Computed values

vdW-DF-cx run on trigonal ordered Ge₀.₅Si₀.₅O₂ (space group P321), under 9 GPa pressure finished: theoretical E_g^dir = 4.450 eV
GGA-PBEsol run on LiBaF3 (space group Pm-3m) finished: static dielectric constant ε_0 = 15.0; vs experiment: static permittivity 11.71 (cubic)
r²SCAN run on trigonal InCu₂ScO₄ (space group P-3m1), biaxially strained by -1% in the (0001) plane finished: E_strain = 1.859 meV atom⁻¹, mean in-plane normal stress in the tension-positive convention = -2.283 GPa
GGA-PBE run on trigonal ordered In₀.₅Ga₀.₅P (space group P3m1) finished: lattice parameter a = 4.042 angstrom, c-axis length = 6.677 angstrom, mass per unit volume = 4.334 g/cc, average nearest-neighbor distance ⟨d_NN⟩ = 2.437 angstrom, shortest center-to-vertex distance in the P coordination polyhedron = 2.387 angstrom, distance from phosphorus to the furthest atom in its first coordination sphere = 2.580 angstrom